{"compound": "tetragonal CuMgSc₂", "space_group": "P4/mmm", "method": "r2SCAN meta-GGA", "plasma frequency [eV]": 3.87, "rms Fermi velocity [×10⁵ m/s]": 4.41, "resistivity times mean free path [×10⁻¹⁶ Ω m²]": 15.0, "lowest plasma frequency [eV]": 3.84, "highest plasma frequency [eV]": 3.93, "resistivity times mean free path along best axis [×10⁻¹⁶ Ω m²]": 14.3}